DFT results

compound, system, functional, remark, ⁷¹Ga C_Q [MHz]
non-crystalline InGaZnO₄, "Ga atom (bonded to 4 O at 1.82 to 1.84 Å), defect-free, quenched sample 7", LAK on r2SCAN geometries, such values missed their lab check; a learned potential made the glass, -4.8